Computed values

PBEsol ΔSCF on HSE06 geometries predicts that a Ga atom (bonded to 4 O at 1.83 to 1.88 Å; 3.4 Å from the defect's centre; 4.5 Å into the amorphous InGaZn4O7 from the interface) at N on O's site with added H (charge +6; 4.0 Å into the amorphous InGaZn4O7 from the interface) in a stack of non-crystalline HfO2 layer over a non-crystalline InGaZn4O7 underlayer (remark: atoms' shifts narrowly missed their lab check; one small model of the interface; includes a wider rearrangement of the stack; an unsure alignment; atoms move off their sites) has a core-level Ga 2p binding-energy shift (relative to the mean line inside the amorphous InGaZn4O7 without the defect) of 0.13 eV, an initial-state part of the Ga 2p shift (relative to the mean line inside the amorphous InGaZn4O7 without the defect) of 0.18 eV and a final-state (screening) part of the Ga 2p shift (relative to the mean line inside the amorphous InGaZn4O7 without the defect) of -0.05 eV.